Crystal	Case	Functional	Remark	ε(-1/-2) − E_VBM, InP [eV]
indium on the phosphorus site near the Al2O3/indium-terminated InP(001) interface	1.1 Å into the InP from interface 2, the lower cation-terminated (001) face of InP against Al2O3, at a site bonded to 4 In	HISS	one site in one model; one charge is only metastable; includes a wider rearrangement of the stack; the same calculation in HSE06 missed its lab check	1.74